Simulation summary

Task: estimate the r²SCAN result for an O atom (bonded to 3 Ga and 1 Zn; to 3 Ga without the defect; 3.60 Å from the defect) at interstitial H (charge -1; as a hydroxyl; nearest metals Ga at 2.3 Å, Zn at 2.4 Å, Zn at 2.6 Å, Zn at 2.7 Å and Zn at 3.0 Å) in amorphous oxide of Ga and Zn in the atomic ratio 1:2 (remark: not checked against measurements; a learned potential made the glass; metals trap two of the electrons, and in HSE06 such forms are almost never as stable as charge +1; includes a lasting rearrangement of the glass; without the cell's charged background, about 0.2 eV higher per unit of positive charge; with the core hole its sign may differ).
Answer: initial-state oxygen 1s core-electron binding energy minus its mean value in the film without defects 0.43 eV and defect-induced initial-state shift in the O 1s binding energy of the same atom 0.09 eV

Q: What does PBEsol on rescaled r2SCAN geometries give for an isolated 3.15 nm thick (100) slab of cubic Al2Pt (Fm-3m) (21-layer slab, Al-terminated on both sides) (remark: this method missed its lab check on elements' work functions)?
A: The work function is 4.01 eV.

Task: estimate the LAK on r2SCAN geometries result for an In atom (bonded to 5 O; 2.59 Å from the defect) at interstitial H (charge -1; as a hydroxyl; nearest metals Zn at 2.5 Å, Zn at 2.5 Å, In at 2.6 Å, In at 2.9 Å and In at 3.1 Å) in amorphous In-Zn oxide (In:Zn = 1:1) (remark: such values missed their lab check, which had only other elements; a learned potential made the glass; it may ionize in a larger cell; metals trap two of the electrons, and in HSE06 such forms are almost never as stable as charge +1; includes a lasting rearrangement of the glass).
Answer: ¹¹⁵In nuclear quadrupole coupling constant (C_Q) -216 MHz

Q: What does transition-state theory with Eckart tunneling on PW6B95-D3(BJ)//ωB97X-D3(BJ) give for the gas-phase abstraction Ru(PhEt)(chd) + F → Ru(cyclo[C(CHCH3)CHCHCHCHCH])(chd) + HF (PhEt: ethylbenzene, chd: 1,3-cyclohexadiene) (remark: not checked against measurements; in ωB97M-V at 300 °C it's limited by collisions, so only an upper bound; overstated, as the saddle lies below the reactants)?
A: The log10 of the high-pressure-limit rate constant (cm³ molecule⁻¹ s⁻¹) at 100 °C is -9.3, the log10 of the high-pressure-limit rate constant (cm³ molecule⁻¹ s⁻¹) at 200 °C is -9.2, the log10 of the high-pressure-limit rate constant (cm³ molecule⁻¹ s⁻¹) at 300 °C is -9.2 and the log10 of the high-pressure-limit rate constant (cm³ molecule⁻¹ s⁻¹) at 400 °C is -9.2.

Q: What does PBEsol give for a random distribution of Ag on the Mo sublattice of cubic Mo (Im-3m) (N_defects/N_sites = 6.0/100)?
A: The theoretical density is 10.5 g/cm3 and the (V − V_perfect)/V_perfect at equal number of lattice sites (uncertainty ≥ 0.5 pp) is 0.4 %.

Task: estimate the r2SCAN+rVV10 result for a gain peak (mostly the C-C stretch of CH bonded to two C and Hf) in the infrared difference spectrum (after less before, reacting groups only, field normal to the surface, 20 cm-1 line width) of the step O-Hf(C5H5)2Cl* + H2O → O-Hf(C5H5)2(OH)* + HCl (earlier: HfCp2Cl2 binds at O-H and loses Cl as HCl) on hydroxylated (101) face of α-cristobalite SiO2 with 4.9 OH nm⁻² present as single silanols (1.6 nm² supercell) (remark: such values missed their lab check in r2SCAN+rVV10; the product may have lower forms).
Answer: ω_harm 1153 1/cm

Task: estimate the r2SCAN+rVV10 result for wurtzite ZnO with Zr on 2.08% of the cation sites and compensating vacancies on 2.08% of the cation sites (stress-free, one quasi-random Zn46ZrO48 cell) (remark: not checked against measurements).
Answer: a-axis length 3.245 Å and c-axis lattice parameter 5.134 Å

Q: What does RPBE//r2SCAN+rVV10 give for the reaction O(surface) + F2(g) → 2 F(surface) + 1/2 O2(g) on initially bare hexagonal La2O3(0001) surface with 2 F in place of each of 7.5 O per nm² (surface unit cell of 1.20 nm²) (remark: not checked against measurements; a rebuilt layer, which a real surface needn't reach)?
A: The mean differential reaction energy over the range from zero to this coverage is -5.90 eV.

Q: What does r²SCAN give for the Mn_Co-H_i pair in cubic Co (Fm-3m) (supercell of 108 sites, pair distance 3.05 Å, 3 shared host neighbours, H with 6 neighbouring Co)?
A: The nearest H–Co separation is 1.80 Å.

Task: estimate the result of a mean-field microkinetic model on RPBE//rev-vdW-DF2 (worse than guessing on published processes) for thermal ALD of ScSi on Sc/Si-terminated ScSi(010) (axes c < a < b) from ScCp2Cl, then SiH2Cl2 (doses: 10 Pa for 2 s then 100 Pa for 10 s, with 5 s purges) (remark: this model missed its lab check; the model has no silicide that is richer in Si; the model has no sink for the precursor's carbon, so any that stays limits growth; saturation is unsure, as dense layers rebuild the surface; no growth of ScSi; that may be false, as this functional puts deposition too far uphill).
Answer: net Sc deposition per ALD cycle at 100 °C 0.00 atoms/nm², net Sc deposition per ALD cycle at 200 °C 0.00 atoms/nm², net Sc deposition per ALD cycle at 300 °C 0.00 atoms/nm² and net Sc deposition per ALD cycle at 400 °C 0.00 atoms/nm²

Q: What does r²SCAN give for interstitial F at the coincidence interface of IrAl(110) with Ta-terminated WC-type TaN(0001) (1 solute per 1.14 nm², 9:16 surface unit cell match, twist angle 5.9°, TaN strain -0.4% and -4.2%) (remark: not checked against measurements; an idealized interface, with no sites tried inside the TaN; the host has moments that may be an artifact; the conductor would break within itself first)?
A: The surface segregation energy of an interstitial solute from bulk IrAl onto the IrAl fracture surface (< 0 when bound) is -5.31 eV.

Task: estimate the rev-vdW-DF2 on r2SCAN+rVV10 geometries result for one N2 molecule in amorphous Zr2Al2O7 network (lowest-energy solute site in one amorphous cell, centred 2.17 Å from the nearest atom of the solute-free host, minimum solute–host separation r(N–Zr) = 2.47 Å) (remark: not checked against measurements; a learned potential made the glass; bonds of the glass change; for the intact gas, which may also react with the glass).
Answer: insertion energy (from the gas phase, negative when bound) 1.14 eV

Q: What does PBEsol give for the band of the antisymmetric C-H stretch of CH3 bonded to N (4 modes per cell) at the reacting site after the step SiMe3(NMe2) → SiMe3* + NMe2* on Au(111) (clean) (1.2 nm² supercell) (remark: the real surface's full reconstruction is left out; the product may have lower forms)?
A: The average interatomic distance in the bonds that stretch is 1.110 Å.

Q: What does HISS give for Ga at the Si site near the SiO2-on-Al0.25Ga0.75N polar-face interfaces (a-SiO2/Al0.25Ga0.75N(000-1) N-face, interface 2, 5.8 Å into the a-SiO2, site bonded to 4 O) (remark: one site in one model; includes a wider rearrangement of the stack; involves a charge at which the stack's own anions bond to each other; not converged with the cell's size; the same calculation in HSE06 missed its lab check)?
A: The (+2/+1) charge transition level above the VBM of Al0.25Ga0.75N is 0.96 eV.

Task: estimate the r²SCAN result for an O vacancy near the interface of amorphous Y2O3 on amorphous SiO2 (3.0 Å into the amorphous SiO2 from interface 1, at a site bonded to 2 Si) (remark: one site in one model; one charge is only metastable; the same calculation in HSE06 missed its lab check).
Answer: +1/0 trap level above the valence band edge of amorphous Y2O3 -0.04 eV

Q: What does LAK on r2SCAN geometries give for a Zn atom (neighbours O at 1.86, 1.89 and 1.97 Å; nearest metal In at 3.06 Å; 2.17 Å from the defect) at an O vacancy with one H 3.4 Å away (charge 0; as H on metal; the missing O was bonded to 2 In and 2 Ga; the metals nearest to the vacant site are Ga at 1.9 Å, In at 2.0 Å, Zn at 2.2 Å, Ga at 2.9 Å and Zn at 3.7 Å) in non-crystalline In–Ga–Zn oxide with [In]:[Ga]:[Zn] = 3:2:1 (remark: not checked against measurements; a learned potential made the glass; the isotropic part lacks core polarization; this form is never the stable one in HSE06)?
A: The ⁶⁷Zn Fermi contact coupling constant is 21.1 MHz, the principal value of A(⁶⁷Zn) with the smallest magnitude is 18.0 MHz, the ⁶⁷Zn hyperfine principal value (intermediate in magnitude) is 19.3 MHz and the largest-magnitude ⁶⁷Zn A-tensor principal component is 26.1 MHz.

Q: What does r2SCAN with semicore states give for an O atom (bonded to 2 Ga and 1 Zn at 1.81 to 1.98 Å) in non-crystalline In–Ga–Zn oxide with [In]:[Ga]:[Zn] = 1:3:6 (defect-free quenched configuration #8) (remark: such values missed their lab check; a learned potential made the glass)?
A: The ¹⁷O quadrupolar coupling constant C_Q is 4.94 MHz.

Task: estimate the HSE06 result for a Sn-vacancy complex in cubic C (Fd-3m) (charge +1, spin 1/2, about C2h symmetry, nucleus: C with 4 C at 1.54 to 1.55 Å, 2.41 Å from the atom with the most spin, mean of 2 alike).
Answer: ¹³C hyperfine tensor eigenvalue with the smallest absolute value 9.63 MHz, ¹³C hyperfine principal value A2 (intermediate in magnitude) 9.80 MHz, largest-magnitude principal component of the carbon-13 HFC tensor 17.4 MHz and core spin-polarisation contribution to the ¹³C Fermi contact term -2.50 MHz

Q: What does PBEsol give for a lone Ti adatom at a square-microfaceted A step on Pd(111) (remark: the same calculation in r2SCAN+rVV10 missed its lab check on barriers; the adatom is metastable, as it's lower once it enters or rearranges the surface)?
A: The migration barrier on the upper terrace, by hopping is 0.125 eV, the ledge diffusion barrier, hopping at the foot of the step is 0.671 eV, the interlayer hopping barrier Ea, upper step edge → lower terrace is 1.188 eV, the ES barrier for descent by hopping, E_saddle(step) − E_saddle(terrace) is 1.063 eV, the energy barrier for an adatom at the upper step edge to descend by exchange with a step-edge atom is 0.260 eV and the Ehrlich-Schwoebel (ES) barrier, exchange mechanism, as descent saddle minus terrace saddle is 0.135 eV.

Task: estimate the HSE06 result for interstitial Co in alpha-Al2O3 (R-3c) (charge 0, spin 1/2, about C1 symmetry, nucleus: Al with 5 O at 1.81 to 2.22 Å and 1 Co at 2.07 Å, 2.07 Å from the atom with the most spin) (remark: this charge is never the stable one; the isotropic part lacks core polarization).
Answer: isotropic component of the aluminum-27 hyperfine interaction -373 MHz and axial part b of the aluminum-27 hyperfine interaction (A∥ = A_iso + 2b) -9.14 MHz

Task: estimate the RPBE//rev-vdW-DF2 result for the reaction RuCp2(g) + 8/3 HCHO(g) → Ru(s) + 5 C2H2(g) + 8/3 CO(g) + 8/3 H2(g) (remark: this method missed its lab check, putting depositions too far uphill).
Answer: ΔE_rxn (electronic) 10.64 eV, reaction Gibbs energy at 200 °C with all gaseous species at partial pressures of 1 bar 4.77 eV, reaction Gibbs energy at 300 °C with all gaseous species at partial pressures of 1 bar 3.73 eV and reaction Gibbs energy at 400 °C with all gaseous species at partial pressures of 1 bar 2.68 eV

Task: estimate the r²SCAN result for a Ga vacancy near the interface of HfO2 on GaAs(110) (1.1 Å into the GaAs from interface 2, the lower (110) face of GaAs against HfO2, at a site bonded to 3 As + 1 O) (remark: one site in one model; includes a wider rearrangement of the stack; the defect moves or rebonds away from this site; not converged with the cell's size; the same calculation in HSE06 missed its lab check).
Answer: (-1/-3) charge transition level above the VBM of GaAs 0.65 eV

Q: What does ωB97M-V//r2SCAN+rVV10 give for the ligand transfer F* + SiCl3(CH3) → Cl* + SiFCl2(CH3), which hands Cl to the added Zr atom (originally bonded to 6 F) on β-ZrF4(100) bearing one additional ZrF4 unit (surface unit cell of 1.54 nm²) (remark: not checked against measurements)?
A: The E_ads before reaction (negative = bound) is -0.54 eV, the E_rxn, isolated reactants to isolated products is -0.03 eV, the ΔE_rxn (separated reactants → adsorbed products, before desorption) is -0.79 eV, the desorption energy of the gaseous reaction product is 0.76 eV and the reaction energy from the separated reactants to the separated products, in the surface's lowest form found is -0.22 eV.

Task: estimate the r2SCAN with half a core hole result for an O atom (neighbours In at 2.12 Å (which has 5 O), In at 2.18 Å (6 O), In at 2.22 Å (5 O), In at 2.23 Å (6 O); 2.38 Å from the defect) at an O vacancy (charge +2; the missing O was bonded to 3 In and 1 Zn; nearest metals Zn at 1.9 Å, In at 2.1 Å, In at 2.4 Å, In at 2.9 Å and In at 3.3 Å) in amorphous oxide of In and Zn in the atomic ratio 2:1 (spectrum broadened by 1 eV, photon energies calibrated using the experimental ZnO peak) (remark: not checked against measurements; a learned potential made the glass; includes a lasting rearrangement of the glass).
Answer: maximum cross-section σ_max of the 1st of 2 O K-edge absorption peaks 1.20 Mb and O K-edge XAS intensity at the top of peak 2 of 2 (as a cross section) 0.98 Mb

Q: What does r2SCAN with HSE06 band edges give for Ir incorporated on the Be sublattice in wurtzite BeO (remark: such peaks were too low in GaN)?
A: The PL band maximum ħω_max for radiative capture of a CBM electron in charge state +1 is 3.79 eV.

Q: What does rev-vdW-DF2//r2SCAN+rVV10 give for the reaction Si-H* + B(OEt)3 → Si-B(OEt)2* + EtOH (ligand exchange on a hydrogen-ended surface) on Si(100)-(2×1):H (one H per dimer atom) (1.18 nm² surface cell) (remark: not checked against measurements)?
A: The barrier height ΔE‡ referenced to the adsorbed reactant state is 1.85 eV, the energy of the transition state with respect to the infinitely separated reactants is 1.29 eV, the reverse barrier from the adsorbed products is 0.64 eV and the effective barrier with desorption included (largest climb from any state to a later one along the reaction path) is 1.85 eV.

Q: What does r²SCAN give for an O atom (bonded to 3 Ga and 1 Zn; to 2 Ga and 1 Zn without the defect; 2.38 Å from the defect) at interstitial H (charge -1; as H on metal; nearest metals Ga at 1.6 Å, Zn at 2.1 Å, In at 2.8 Å, Zn at 3.0 Å and Zn at 3.2 Å) in non-crystalline In–Ga–Zn oxide with [In]:[Ga]:[Zn] = 1:2:1 (remark: not checked against measurements; a learned potential made the glass; usually not the lowest form at this charge; without the cell's charged background, about 0.2 eV higher per unit of positive charge; with the core hole its sign may differ)?
A: The initial-state oxygen 1s core-electron binding energy minus its mean value in the film without defects is -0.17 eV and the defect-induced initial-state shift in the O 1s binding energy of the same atom is -0.51 eV.

Q: What does unimolecular rate theory on ωB97M-V//PBE0-D3(BJ) give for gaseous cyclo[C(CHCHO)CHCHCHCH] (10 Pa in 100 Pa N2) (remark: this method missed its lab check on main-group rates; faster routes may be missing)?
A: The log10 of the upper limit to the total single-step unimolecular decomposition rate in s⁻¹ at 100 °C is -25.5, the log10 of the upper limit to the total single-step unimolecular decomposition rate in s⁻¹ at 200 °C is -16.5, the log10 of the upper limit to the total single-step unimolecular decomposition rate in s⁻¹ at 300 °C is -10.7, the log10 of the upper limit to the total single-step unimolecular decomposition rate in s⁻¹ at 400 °C is -6.5 and the lower bound on the temperature at which the total one-step unimolecular decomposition rate reaches 0.01 s⁻¹ is 560 °C.

Task: estimate the RPBE + harmonic transition-state theory on rescaled rev-vdW-DF2 geometries and vibrations result for H penetration into Ti5Si3(0001) (Si/Ti termination) (from the most stable absorbed state of H at depth ≤ 2.15 Å to that at depth 2.15–4.3 Å, at 2.1 atoms/nm², tunneling ignored) (remark: not checked against measurements).
Answer: lg(k/s⁻¹) at 200 °C 8.8, lg(k/s⁻¹) at 300 °C 9.5 and lg(k/s⁻¹) at 400 °C 10.0

Task: estimate the optB88-vdW on rev-vdW-DF2 geometries result for an ordered monolayer of the aminosilane C12H29NSi (O-H* + R-SiMe2(NMe2) → O-SiMe2R* + HNMe2, R = octyl) on hydroxylated wurtzite ZnO(0001), with 5.6 bridging OH per nm² (grafting density 2.22 molecules/nm², 2 per simulation cell) (remark: not checked against measurements; the polar slab has an unscreened field).
Answer: per-molecule reaction energy ΔEr (from the uncoated surface and gaseous reactant, ΔEr < 0 favorable) -1.64 eV

Task: estimate the r²SCAN result for an N dangling bond (backed by three Ga) with added F near the interface of Si3N4 on the polar faces of GaN (1.1 Å into the GaN from interface 2, the N face, (000-1), of GaN against Si3N4) (remark: one site in one model; the site was built around H, so may be tight; a lower structure may be missing; the passivant doesn't stay bonded at the defect; the defect moves or rebonds away from this site; not checked against measurements).
Answer: reaction energy ΔE of passivation by atom exchange with F2 molecules, for a Fermi level in the middle of the GaN band gap (ΔE < 0 if exothermic) -1.53 eV and ΔE_pass for HF → 1/2 H2 passivation (exothermic < 0), EF at midgap of GaN 1.29 eV

Q: What does r²SCAN give for an O interstitial in monoclinic Ga2O3 (net magnetization 0 μB (q = 0), 1 μB (q = -1), metastable geometry for q = 0) (remark: one charge is never the lowest (negative U))?
A: The mass-weighted lattice relaxation ΔQ between the 0 and -1 charge states is 5.79 amu^½ Å and the maximum atomic displacement between charge states 0 and -1 is 0.85 Å.